First-principles data

Q: What does HSE06 on r2SCAN geometries give for an O atom (neighbours Zn at 1.79 Å (which has 3 O), In at 2.09 Å (5 O), In at 2.26 Å (5 O); 3.45 Å from the defect) at an O vacancy (charge +1; the missing O was bonded to 2 In and 1 Zn; nearest metals In at 2.0 Å, In at 2.5 Å, Zn at 2.7 Å, Ga at 3.3 Å and In at 3.6 Å) in low-density a-InGaZnO4 (ρ = 4.75 g/cm³) (remark: not checked against measurements; a learned potential made the glass; this form is never the stable one in HSE06)?
A: The isotropic ¹⁷O hyperfine coupling is -44.2 MHz, the principal ¹⁷O hyperfine value (smallest in size) is -27.4 MHz, the principal ¹⁷O hyperfine value (middle in size) is -27.6 MHz and the principal ¹⁷O hyperfine value (largest in size) is -77.5 MHz.